Calculated properties

Within r2SCAN, ScPd4Ag (#12) is found to have an average QTAIM charge of Sc of 1.66 e, an average QTAIM charge of Pd of -0.40 e and an average QTAIM charge of Ag of -0.05 e. TlPbCeBr6 (#163) was studied in r2SCAN+U, where its average QTAIM charge of Tl equals 0.75 e, its average QTAIM charge of Pb equals 1.22 e, its average QTAIM charge of Ce equals 1.99 e and its average QTAIM charge of Br equals -0.66 e. Ca2Cu3GaGe4 (#115) was studied in r2SCAN, where its average QTAIM charge of Ca equals 1.41 e, its average QTAIM charge of Cu equals -0.26 e, its average QTAIM charge of Ga equals 0.19 e and its average QTAIM charge of Ge equals -0.55 e. YZrNi8B2 (P6/mmm) was studied in r2SCAN, where its average QTAIM charge of Y equals 1.70 e, its average QTAIM charge of Zr equals 1.75 e, its average QTAIM charge of Ni equals -0.35 e and its average QTAIM charge of B equals -0.31 e.